Compound  System  Method  Remark  Result
a-Si$_3$N$_4$ (F: 4.3 nm⁻², NH: 4.3 nm⁻²)  reaction N-H* + HfCp(NMe2)3 → N-Hf(C5H5)(NMe2)2* + HNMe2 (HfCp(NMe2)3 = (cyclopentadienyl)tris(dimethylamido)hafnium), 1.16 nm² of surface per supercell  r²SCAN+rVV10  crowded by its periodic images; one patch of a glass that a learned potential made; other bonds change too; the slab has a lower form  H-N distance at the transition state (a bond that the reaction forms) 1.45 Å; Hf-N distance at the transition state (a bond that the reaction forms) 2.25 Å; N-H distance at the transition state (a bond that the reaction breaks) 1.21 Å; Hf-N distance at the transition state (a bond that the reaction breaks) 2.23 Å; lower bound on the transition state's imaginary frequency 915 cm-1; zero-point correction to the transition-state energy (relative to the separated reactants) 0.08 eV
O-bound tris(dimethylamido)molybdenum fragment from the reaction of Mo(NMe2)4 with surface O-H (byproduct HNMe2) on amorphous SiO$_2$ having 4.1 OH per nm²  reaction Mo(NMe2)3* + H2 → MoH(NMe2)2* + HNMe2, 1.45 nm² of surface per supercell  r²SCAN+rVV10  a structure isn't fully relaxed; one patch of a glass that a learned potential made; the slab has a lower form  H-N distance at the transition state (a bond that the reaction forms) 1.28 Å; Mo-H distance at the transition state (a bond that the reaction forms) 1.83 Å; H-H distance at the transition state (a bond that the reaction breaks) 1.09 Å; Mo-N distance at the transition state (a bond that the reaction breaks) 2.05 Å; lower bound on the transition state's imaginary frequency 1115 cm-1; zero-point correction to the transition-state energy (relative to the separated reactants) 0.13 eV
bare TiN(100)  reaction SiMe3(NEt2) → C7H18NSi* + H* (by C-H scission, with the H going to the surface's N; SiMe3(NEt2) = (diethylamino)trimethylsilane), 1.16 nm² cell  r²SCAN+rVV10  -  H-N distance at the transition state (a bond that the reaction forms) 1.25 Å; C-H distance at the transition state (a bond that the reaction breaks) 1.54 Å; lower bound on the transition state's imaginary frequency 1209 cm-1